Computed values

DFT (PBEsol) gives Au$_{2}$AgSb [P$\bar{6}$m2, No. 187] an E$_{form}$ of 0.06 eV per atom. TPSS predicts that NbBiCl [P3m1] (remark: doubtful: it includes the strain energy of another functional's geometry) has an E$_{form}$ of -0.43 eV per atom. DFT (PBEsol) gives Hg$_{5}$S$_{2}$Se$_{2}$Te [C222, No. 21] an E$_{form}$ of -0.17 eV per atom. PET-OMat-S (machine-learned potential) gives TaMo$_{7}$ [P2/m, No. 10] an E$_{form}$ of -0.05 eV per atom. DFT-LDA gives LaLiGa$_{3}$ [I$\bar{4}$m2, No. 119] an E$_{form}$ of -0.59 eV per atom. PBE+D3 gives K6CTe [P-6m2] (remark: doubtful: it includes the strain energy of another functional's geometry) an E$_{form}$ of 0.24 eV per atom. PW91 gives ZrSiSe$_{4}$ [Cmmm, No. 65] an E$_{form}$ of -0.64 eV per atom. DFT (PBEsol) predicts that ZrW$_{5}$N$_{6}$ [C2/m, No. 12] has an E$_{form}$ of -0.38 eV per atom. DFT (PBE) gives Au$_{4}$PbSiP$_{4}$ [Amm2, No. 38] an E$_{form}$ of -0.04 eV per atom. PET-OMat-S (machine-learned potential) gives NbSiC$_{2}$ [P6$_{3}$mc, No. 186] an E$_{form}$ of 0.15 eV per atom. DFT (PBE) predicts that CuAl$_{2}$B$_{6}$ [C2/m, No. 12] (remark: doubtful: it includes the strain energy of another functional's geometry) has an E$_{form}$ of 0.04 eV per atom. PET-OMAD-S (machine-learned potential) predicts that ordered TlCl$_{0.8}$I$_{0.2}$ [P4/mmm, No. 123] has an E$_{form}$ of -0.84 eV per atom.